First-principles data

When trigonal Mo<sub>2</sub>Ta<sub>3</sub>Nb<sub>4</sub> (P-3m1) is calculated with r2SCAN, the elastic constant C44 is 53.13 GPa, the Poisson's ratio (Hill average) is 0.394, the longitudinal speed of sound in a polycrystal is 4.751 km/s, the transverse speed of sound in a polycrystal is 1.989 km/s and the elastic Debye temperature is 258.6 K.

When tetragonal InNiAu<sub>2</sub> (I4/mmm) is calculated with SevenNet-l3i5 (machine-learned potential), the elastic constant C44 is 18.54 GPa, the Poisson's ratio (Hill average) is 0.441, the longitudinal speed of sound in a polycrystal is 3.391 km/s, the transverse speed of sound in a polycrystal is 1.100 km/s and the elastic Debye temperature is 144.2 K.

When tetragonal Zn<sub>2</sub>Cu<sub>9</sub>Fe (P4/mmm) is calculated with PET-OMat-S (machine-learned potential), the elastic constant C44 is 71.25 GPa, the Poisson's ratio (Hill average) is 0.355, the longitudinal speed of sound in a polycrystal is 4.667 km/s, the transverse speed of sound in a polycrystal is 2.211 km/s and the elastic Debye temperature is 321.8 K.

When tetragonal AuPt<sub>4</sub>Hf<sub>5</sub> (P4/mmm) (on the lattice of Ti5Pt4Au) is calculated with PET-OMat-S (machine-learned potential), the elastic constant C44 is 129.1 GPa, the Poisson's ratio (Hill average) is 0.373, the longitudinal speed of sound in a polycrystal is 4.614 km/s, the transverse speed of sound in a polycrystal is 2.079 km/s and the elastic Debye temperature is 278.2 K.